- α-quartz GeO2 (P3121, No. 152), Li on the Ge site: r2SCAN meta-GGA lithium Bader net charge at a total defect charge of -3 0.91 e
- interstitial H atom near the interface of a HfO2 layer on Ge(001), 3.9 Å into the Ge from interface 1, the upper (001) face of Ge against HfO2, bonded to 1 Ge at charge +1, bonded to 1 Ge at charge -1, Fermi level at the VBM of Ge, against H2 molecules: r2SCAN meta-GGA (remark: one site in one model; includes a wider rearrangement of the stack; not converged with the cell's size; its depth differs with its charge; not checked against measurements) E^f (q = +1) -1.13 eV
- amorphous Al2O3 with a surface fluorine density of 7.2 nm⁻², surface O atom (bonded to O and 3 Al; 3.6 Å below the adsorbate-free surface's top heavy atom) beside reacted F2 (split into 2 × F (on Al)), adsorbed at a surface density of 0.90 × 10¹⁴ per cm²: r2SCAN on r2SCAN+rVV10 geometries (remark: one small patch, and a learned potential made the glass; the surface is metastable, as it has a lower form; other products may be lower; less sure, as electrons probably drifted into a level that the hole pulls down) q_Bader(O) with the core hole (hole charge included) -0.58 e
- a-InGaZnO (In:Ga:Zn = 5:1:6), Zn atom (bonded to 4 O; 3.77 Å from the defect) at an O vacancy holding one H (charge +1; as H on metal; the missing O was bonded to 2 In and 2 Zn; nearest metals Zn at 1.7 Å, In at 2.0 Å, In at 2.6 Å, Zn at 2.8 Å and Zn at 3.0 Å): r2SCAN meta-GGA (remark: not checked against measurements; a learned potential made the glass; without the cell's charged background, about 0.2 eV higher per unit of positive charge; with the core hole its sign may differ) initial-state Zn 1s core-level shift (CLS) from the mean Zn binding energy in the defect-free film 0.33 eV, Zn 1s BE shift (initial state only, same atom, defective minus pristine) 0.11 eV
- interstitial O near the interface of SiO2 on Si3N4, 1.4 Å into the amorphous Si3N4 from interface 2, bonded to 2 Si at charge +2, bonded to 2 Si at charge -2: HISS (remark: one site in one model; its depth differs with its charge; the same calculation in HSE06 missed its lab check) (0/-2) charge transition level above the a-Si3N4 VBM 2.03 eV
- interstitial O near the interface of monoclinic HfO2(001) on amorphous SiO2, 5.1 Å into the monoclinic HfO2 from interface 2, bonded to 3 Hf + 1 O at charge +2, bonded to 3 Hf at charge -2, Fermi level at the VBM of monoclinic HfO2, against O2 molecules: HSE06 hybrid DFT (remark: one site in one model; not converged with the cell's size; not checked against measurements) E^f (q = +2) -0.56 eV
- a-InGaZnO (In:Ga:Zn = 1:4:1), O atom (bonded to 1 In, 2 Ga and 1 Zn; 2.58 Å from the defect) at an O vacancy holding one H (charge +1; as H on metal; the missing O was bonded to 1 In, 2 Ga and 1 Zn; nearest metals Ga at 1.8 Å, Zn at 2.1 Å, Ga at 2.3 Å, In at 2.4 Å and Ga at 3.5 Å): HSE06 on r2SCAN geometries (remark: such values missed their lab check; a learned potential made the glass) ¹⁷O C_Q -2.88 MHz
- the gas-phase ligand exchange Al(CH3)2Cl + SiF4 → Al(CH3)ClF + SiF3CH3: ωB97X-D3(BJ) entropy of activation at 298 K with respect to the free reactants (singlet channel, 1 bar standard state) -179.0 J/(mol K), ZPE(TS) − ΣZPE(isolated reactants) for the singlet path 6.5 kJ mol⁻¹
- otherwise H-passivated Si(001)-(2 × 1) surface, reaction F* + H* → HF(g) (recombinative desorption) at facing atoms of two dimer rows (Si-F and Ge-H), 2.36 nm² surface cell: transition-state theory on HSE06-D3(BJ)//r2SCAN+rVV10 with a ωB97M-V cluster correction (remark: r2SCAN+rVV10 missed its lab check on barriers; a state with two lone dangling bonds may have a lower, spin-polarized form; the products lie above the transition state) log_10 of the elementary rate constant k in s⁻¹ for passage over the barrier at T = 400 °C -10.0, log_10 of the elementary rate constant k in s⁻¹ for passage over the barrier at T = 600 °C -4.7, log_10 of the elementary rate constant k in s⁻¹ for passage over the barrier at T = 800 °C -1.3, log_10 of the elementary rate constant k in s⁻¹ for passage over the barrier at T = 1000 °C 1.0
- α-cristobalite SiO2(101) with 4.9 single silanols per nm², etch step (*O)2SiCl2 + Cl2(g) → (*O)SiCl3 + *OCl (Cl2 breaking the Si-O back bond; once the site has reacted with 1 HCl), 1.63 nm² cell: HSE06-D3(BJ)//r2SCAN+rVV10 with a CCSD(T) cluster correction (remark: r2SCAN+rVV10 missed its lab check on barriers; a lower path may exist) E(TS) − E(adsorbed reactants) 3.44 eV, transition-state energy minus the sum of the isolated reactant energies 3.09 eV, backward activation energy E_a,b 1.74 eV, largest energy rise from any state to a later one on the reaction profile (overall barrier) 3.44 eV
- beta-N4Si3 (P63/m, No. 176), Si-Ti pair (Si(N)–Ti(Si)), charge 0, spin 1/2, on the N site with 3 Si at a mean 1.73 Å, about Cs symmetry, nucleus: Si with 3 N at 1.78 to 1.79 Å, 2.5 Å from the atom with the most spin: PBEsol on HSE06 geometries (remark: the isotropic part lacks core polarization) ²⁹Si Fermi contact term 54.4 MHz, anisotropic ²⁹Si hyperfine constant b (A∥ = a + 2b) 1.17 MHz
- nitrogen substituting for silicon with added hydrogen close to the interface between Si3N4 and Si(001), 2.1 angstroms inside the silicon from interface 1: HISS (remark: one site in one model; includes a wider rearrangement of the stack; not checked against measurements) E(products) − E(reactants) for passivation by atom exchange with molecular H2, with ε_F at silicon midgap -1.42 eV
- cubic ordered Mg0.125Zn0.875Se (F-43m, No. 216), C on the Mg site, ordered phase of the alloy: r2SCAN with HSE06 band edges zero-phonon transition energy for hole capture by the q = 0 defect 1.37 eV, lattice reorganization energy λ (h⁺ capture, initial q = 0) 0.51 eV, mean energy of the phonons coupled to hole capture by a centre of charge 0 18 meV, S (Huang–Rhys, lower bound) for h⁺ capture at q = 0 28.2, classical energy barrier for hole capture by multiphonon emission at charge 0 0.36 eV, PL FWHM (300 K, hole capture, initial charge 0) 0.39 eV
- Hf0.25Zr0.75O2 (Pca2₁) doped with Ti at 6.25% of the cation sublattice, relaxed lattice parameters and positions (zero stress), one Zr23Hf7Ti2O64 SQS, no configurational averaging: HSE06 hybrid DFT (remark: not checked against measurements) bulk modulus K (VRH) 178 GPa, Hill shear modulus, G_H 102 GPa
- the transition state of the gas-phase silylation Co(CH2CHCH2)(CO)3 + SiHCl3 → Co(SiCl3)(CO)3 + CH3CHCH2, singlet path: ωB97X-D3(BJ) d(Co–C) of the breaking bond 2.11 Å, Mayer bond index of the breaking Co···C bond 0.80, d(H–Si) of the breaking bond 2.50 Å, Mayer bond index of the breaking H···Si bond 0.05, bond-forming Co···Si distance 2.22 Å, MBO(Co···Si) for the bond being formed 0.87
- Pb-doped SiGe (F-43m, 3.7×10²⁰ cm⁻³, 1.56% of Ge sites substituted), chemically ordered alloy, periodic neutral impurities, r2SCAN lattice of the undoped host, spin-orbit coupling neglected: HSE06 on r2SCAN geometries (remark: not checked against measurements) height of the L valley above the bottom of the conduction band in the pure host 0.427 eV, change with doping in the height of the L valley above the conduction band edge -0.004 eV
- unfunctionalized (0001) face of hexagonal La2O3, C atom (bonded to 3 H and N; one of 4 alike) of intact adsorbed SiMe2(NMe2)2, adsorbed at a surface density of 0.83 × 10¹⁴ per cm²: r2SCAN+rVV10 distance from C to its nearest bonded H neighbour 1.09 Å, C-H bond length (max) 1.10 Å, r(C-N) 1.46 Å, z − z(top heavy atom of the adsorbate-free surface) 2.8 Å
- reconstructed amorphous InGaZnO4 with OH, then OH replaced by Br at 3.4 per nm², recoil ejection of Zn from the surface, 0 K, 1.16 nm² cell, Zn kicked outward along the normal, 3 Zn-O and 1 Zn-Br bonds to the surface, 1.80 Å below the topmost atom: HSE06 on r2SCAN geometries (remark: not checked against measurements; a learned potential made the glass) ΔE for removal of neutral Zn to infinity (all atoms frozen) 7.52 eV
- gas-phase formation of Ni(CH3)Cl and Ga(CH3)2Cl from NiCl2 and Ga(CH3)3 via ligand exchange: ωB97X-D3(BJ) d(Ni–C) of the new bond in the first product 1.92 Å, MBO(Ni–C) for the new bond in the first product 1.07, Hirshfeld charge q(Ni) in the first product 0.45 e, r_Ga–Cl (new bond in product 2) 2.17 Å, Mayer bond order of the new Ga-Cl bond in the second product 1.04, Hirshfeld atomic charge of Ga in the second reaction product 0.53 e
- 1L WS2 covered by amorphous HfO2, O atom (bonded to 3 Hf at 2.07 to 2.23 Å; 0.0 Å from the defect's centre; 1.6 Å into the amorphous HfO2 from the interface) at an O dangling bond (backed by three Hf) (charge -1; 1.6 Å into the amorphous HfO2 from the interface) in a stack: HSE06 ΔSCF on HSE06+D3(BJ) geometries (remark: atoms' shifts narrowly missed their lab check; one small model of the interface) O 1s core-level shift relative to the same atom in the defect-free structure -2.46 eV
- fourth intermediate in the aqueous cleavage of the Si-Ge bond of SiF3-Ge(GeH3)3 (a cluster model of SiGe) by F⁻, 3 further explicit waters, etchant at 1 mol/L, associative path; at this point: with the bond broken and a new group on the center: ωB97M-V/SMD//B3LYP-D4 net atomic charge of the silicon centre from intrinsic atomic orbitals 2.06 e, intrinsic atomic orbital (IAO) charge of the departing germanium -0.43 e, Wiberg index of the Si–O bond just formed 0.67
- amorphous In-Ga-Zn oxide (In:Ga:Zn = 1:2:1), Ga atom (bonded to 4 O; to 5 O without the defect; 2.51 Å from the defect) at an O vacancy holding one H (charge +1; as H on metal; the missing O was bonded to 2 In, 1 Ga and 1 Zn; nearest metals Zn at 2.0 Å, In at 2.2 Å, In at 2.3 Å, Ga at 2.5 Å and In at 3.3 Å): r2SCAN meta-GGA (remark: not checked against measurements; a learned potential made the glass; without the cell's charged background, about 0.2 eV higher per unit of positive charge; with the core hole its sign may differ) initial-state Ga 1s core-level shift (CLS) from the mean Ga binding energy in the defect-free film -0.07 eV, Ga 1s BE shift (initial state only, same atom, defective minus pristine) 0.12 eV
- hydroxylated (-111) face of monoclinic-phase HfO2 bearing 2.3 terminal and 2.3 bridging OH groups per square nanometer, Fe atom (in C4FeO4; bonded to 4 C, and to O of the surface) of the adsorbed product of the step Fe(CO)5 → Fe(CO)4* + CO, adsorbed at a surface density of 0.76 × 10¹⁴ per cm²: r2SCAN ΔSCF on r2SCAN+rVV10 geometries (remark: its lab check passed, but had no case like this; its calibration, in a metal, may not carry over; the product may have lower forms; less sure, as electrons probably drifted into a level that the hole pulls down; less sure for a transition metal in a compound) Fe 2p3/2 BE (vs. E_vac of the adsorbate-free surface, one-point calibration to experiment) 714.59 eV
- bixbyite In2O3 (Ia-3, No. 206), Ag on the In site, S = 1/2 center of charge -1 and roughly C2 symmetry, on the In site coordinated by 6 O at 2.19 Å on average: PBEsol on HSE06 geometries total spin population on the Ag atoms 0.43 electrons, total spin population on the In atoms 0.01 electrons, total spin population on the O atoms 0.56 electrons